{"compound": "gaseous MoHCp(CO)3", "system": "10 Pa mixed with 100 Pa of N2", "method": "unimolecular rate theory on r2SCAN-D4//PBE0-D3(BJ)", "remark": "the same calculation in ωB97M-V missed its lab check on main-group rates; a ground state's spin is unsure", "log10 of the upper limit to the total single-step unimolecular decomposition rate in s⁻¹ at 100 °C": -15.1, "log10 of the upper limit to the total single-step unimolecular decomposition rate in s⁻¹ at 200 °C": -8.1, "log10 of the upper limit to the total single-step unimolecular decomposition rate in s⁻¹ at 300 °C": -3.6, "log10 of the upper limit to the total single-step unimolecular decomposition rate in s⁻¹ at 400 °C": -0.4, "conservative (lower-bound) decomposition temperature, total one-step unimolecular rate of 0.01 s⁻¹ [°C]": 345}
{"compound": "gaseous CoCp(CO)2", "system": "10 Pa in 100 Pa of N2", "method": "unimolecular rate theory on r2SCAN-D4//PBE0-D3(BJ)", "remark": "the same calculation in ωB97M-V missed its lab check on main-group rates; the fastest channel needs a change of spin, so may be far slower", "log10 of the upper limit to the total single-step unimolecular decomposition rate in s⁻¹ at 100 °C": -8.3, "log10 of the upper limit to the total single-step unimolecular decomposition rate in s⁻¹ at 200 °C": -2.6, "log10 of the upper limit to the total single-step unimolecular decomposition rate in s⁻¹ at 300 °C": 1.0, "log10 of the upper limit to the total single-step unimolecular decomposition rate in s⁻¹ at 400 °C": 3.4, "conservative (lower-bound) decomposition temperature, total one-step unimolecular rate of 0.01 s⁻¹ [°C]": 215}